{"compound": "AlGaLi2S4", "space_group": "#82", "method": "r2SCAN", "n-type DOS effective mass [mₑ]": 0.51, "N_c at 300 K [per cm³]": 9.1e+18, "energy difference between the first and second conduction bands [eV]": 0.11, "hole effective mass [mₑ]": 1.2, "m*_DOS,h [mₑ]": 1.3, "effective density of states in the valence band at 300 K [per cm³]": 3.8e+19}
{"compound": "Tc2Sr3O7", "space_group": "#139", "method": "r2SCAN", "n-type DOS effective mass [mₑ]": 7.3, "N_c at 300 K [per cm³]": 5e+20, "energy offset of the next same-spin conduction band [eV]": 0.00, "hole effective mass [mₑ]": 1.7, "m*_DOS,h [mₑ]": 4.5, "effective density of states in the valence band at 300 K [per cm³]": 2.4e+20}
{"compound": "HgCs2SiF6", "space_group": "#225", "method": "r2SCAN", "n-type DOS effective mass [mₑ]": 3.6, "N_c at 300 K [per cm³]": 1.7e+20, "energy difference between the first and second conduction bands [eV]": 0.46, "hole effective mass [mₑ]": 6.9, "m*_DOS,h [mₑ]": 15, "effective density of states in the valence band at 300 K [per cm³]": 1.5e+21}
{"compound": "C18H38N4O7", "space_group": "#5", "method": "r2SCAN+rVV10", "n-type DOS effective mass [mₑ]": 7.8, "N_c at 300 K [per cm³]": 5.5e+20, "energy difference between the first and second conduction bands [eV]": 0.00, "hole effective mass [mₑ]": 9.9, "m*_DOS,h [mₑ]": 7.3, "effective density of states in the valence band at 300 K [per cm³]": 5e+20}